intermetallic Zr4Al (I4/m, tetragonal); DFT-r2SCAN; volume-normalized absorption cross section of a small nanosphere in water (400–700 nm): 14 μm²/μm³; volume-normalized absorption cross section of a small nanosphere in water (700–1350 nm): 4.2 μm²/μm³